DFT results

DFT (r2SCAN) run on Ti9MnGe7 (space group P-31m), far pair finished: shortest Mn–Mn distance = 4.414 Å